Computed values

- CH2CCC on Ni/Si-terminated NiSi(111) in the presence of preadsorbed silicon (13.0 × 10¹⁴ atoms/cm²), 1.16 nm² cell: optB88-vdW//rev-vdW-DF2 (remark: the same calculation in rev-vdW-DF2 missed its lab check on clean surfaces; the surface itself rearranges) formation energy referenced to gas-phase CH4 and H2 6.02 eV, E_ads − E_ads(clean surface), positive if weaker 1.03 eV
- wurtzite-structure ZnO with 25% of its cation sites occupied by Be, stress-free, one quasi-random Zn36Be12O48 cell: r2SCAN+rVV10 density ρ 5.436 g/cc, effective frequency of polar phonons polarised perpendicular to c 456 1/cm, effective polar phonon frequency for E ∥ c 421 1/cm
- monoclinic HfO2(001) on amorphous SiO2, Si atom (bonded to 3 O at 1.68 to 1.73 Å and 1 Hf at 3.00 Å; 1.4 Å from the defect's centre; 0.6 Å into the amorphous SiO2 from the interface) at an O vacancy (charge 0; 0.2 Å into the monoclinic HfO2 from the interface) in a stack: r2SCAN ΔSCF on HSE06 geometries (remark: atoms' shifts narrowly missed their lab check; one small model of the interface; the frozen core made Si's shifts 12% too large in test molecules) Si 2p binding energy shift relative to the average inside the defect-free amorphous SiO2 -1.93 eV
- bond-breaking step that turns adsorbed AlH(CH3)2Cl into adsorbed Al(CH3)2Cl plus hydrogen adatom on Al/Ni-terminated NiAl(110): RPBE//rev-vdW-DF2 (remark: this method puts whole depositions too far uphill) surface reaction energy ΔE, each adsorbate in its own cell -0.49 eV
- amorphous Al2O3 with 7.2 OH per nm², O atom (in CO2; bonded to C, and to Al of the surface) of reacted CO2 (turned into CHO3 (with OH from the slab, on Al)), coverage 0.90 per nm²: r2SCAN ΔSCF on r2SCAN+rVV10 geometries (remark: one small patch, and a learned potential made the glass; the surface is metastable, as it has a lower form; other products may be lower) O 1s core-electron binding energy (CEBE) from the adsorbate-free substrate's vacuum level on a scale anchored to one measured line 537.73 eV, O 1s binding energy shift relative to the substrate peak 1.69 eV, initial-state component of the O 1s binding energy shift with respect to the substrate line 0.96 eV, final-state component of the O 1s CLS (referenced to the substrate line) 0.73 eV
- beta-gallium oxide in C2/m, C_i center, net spin 1 μB at charge +1 and 0 μB at charge 0, in a metastable form at charge +1: DD-r2SCAN (remark: one charge is never the lowest (negative U); the host also self-traps holes; such values missed their lab check) full width at half maximum of the emission band at 0 K for hole capture at charge 0 0.58 eV
- aqueous reaction of HF2⁻ and NH4⁺ with SiF3-N(SiH3)2 (a model cluster for Si3N4) that breaks the Si–N bond, 3 further explicit waters, etchant at 1 mol/L, its parts already together, an alternative to the lowest path found, associative path: PBE0-D3(BJ)/SMD//B3LYP-D4 (remark: this method missed its lab check; rough, as a constrained structure stands in for a saddle; ωB97M-V's Si-N barriers are far below those from measured etch rates) largest free energy barrier at 25 °C measured from the reactants or any preceding minimum 40.7 kJ/mol
- gas-phase dissociative ionization e⁻ + GaMe(SMe) → GaMe⁺ + SMe + 2 e⁻: CCSD(T)//ωB97X-D3(BJ) (remark: not checked against measurements) thermochemical reaction threshold ΔE(0 K) 9.67 eV
- product complex for the gas-phase protonolysis reaction MoOF4 + HI → MoOF3I + HF, singlet: ωB97M-V//ωB97X-D3(BJ) (remark: not checked against measurements) H − H(separated reactants) at 298 K -0.1 kJ/mol
- Ta(CH3)3Cl2/Al(CH3CH(CH2)CH3)3 thermal ALD process for Al3Ta on the Al-terminated Al3Ta(110) surface, doses: 10 Pa for 2 s then 100 Pa for 10 s, with 5 s purges: a mean-field microkinetic model on optB88-vdW//rev-vdW-DF2 (worse than guessing on published processes) (remark: this model missed its lab check; growth from the precursor alone may be false; the model has no sink for the precursor's carbon, so any that stays limits growth; saturation is unsure, as dense layers rebuild the surface; unlimited, CVD-like growth from an endless supply of gas, off the film's composition, with solid TaC favoured; the amount may depend on the film's assumed reach; the co-reactant alone keeps depositing its own metal) net areal density of Al atoms added per cycle at 400 °C 7.1e+06 atoms/nm², net areal density of Ta atoms added per cycle at 400 °C 37 atoms/nm²
- amorphous SiO2 film surface with an areal OH density of 4.1/nm², reaction Mo(CO)6 → Mo(CO)5* + CO at a full inhibitor layer of bis(dimethylamino)dimethylsilane (bound by SiMe2(NMe2)2 + H* → SiC4H12N* + C2H7N; 2.1 per nm²), 1.45 nm² cell: optB88-vdW//r2SCAN+rVV10 (remark: not checked against measurements; one patch of a glass that a learned potential made; the slab has a lower form) transition-state energy referenced to the reactants at infinite separation 0.79 eV, surface reaction barrier starting from the adsorbed state 1.56 eV, TS energy on the inhibited surface relative to that on the uninhibited surface, each at its best site 0.65 eV, E(adsorbed products) − E(separated reactants) 0.60 eV, reaction energy from the separated reactants to the separated products 0.78 eV
- 2×1-reconstructed Si(001), otherwise H-terminated, reaction SiH2Cl* + H* → SiH2* + HCl(g) (elimination from an adsorbed fragment; the group's Cl leaves with the other site's H, and its Si atom bonds to that site) at neighbouring atoms of two dimers in one row (Ge-SiH2Cl and Ge-H), 2.36 nm² cell: RPBE//r2SCAN+rVV10 (remark: not checked against measurements) overall reaction energy, products separated 1.49 eV, ΔE(ads. products), pre-desorption reaction energy 1.60 eV, energy required to desorb the gaseous product -0.11 eV